DFT results

r²SCAN predicts that gallium solute at the Σ5 (210)[001] coincidence-site-lattice symmetric tilt boundary in bcc molybdenum (ground-state solute position, one solute per 0.89 nm² of boundary) has a solute-to-nearest-Mo distance for the Ga solute of 2.54 Å, a Bader charge of the Ga solute of -0.39 e and a gallium solute atomic volume from Voronoi analysis of 15.0 Å^3.